r2SCAN gives B2 MnNi (Pm-3m) a spin polarization ratio at the Fermi energy (absolute value) of 40 %.